C₁₅H₁₃ClN₂O₂S in P1̄, #2, vacancy on the H sublattice (V_H), 2i, frac. coords. 0.37 0.48 0.38, atomic μ fixed by the host's decomposition phases by r²SCAN+rVV10 with HSE06 band edges (remark: further charges may be stable) -> formation energy E_f of the defect with charge 0 for a Fermi level at the top of the valence band 2.01 eV, formation energy E_f of the defect with charge -1 for a Fermi level at the top of the valence band 3.12 eV
Bi₆ZnO₇(PO₄)₂ in C2, #5, substitutional N on the O site (N_O), 4c site at fractional coordinates (0.18, 0.69, 0.85), growth optimized for forming this defect by r²SCAN with HSE06 band edges -> formation energy E_f of the defect with charge +1 for a Fermi level at the top of the valence band 2.88 eV, formation energy E_f of the defect with charge 0 for a Fermi level at the top of the valence band 3.43 eV, formation energy E_f of the defect with charge -1 for a Fermi level at the top of the valence band 4.85 eV